Computed values

Mg2SiTeSe3 [Cm, no. 8]
functional: HSEsol+SOC
remark: doubtful: it includes the strain energy of another functional's geometry
energy of mixing from Mg2SiSe4 and Mg2SiTe4 in the I-42m structure: 7.592 meV/atom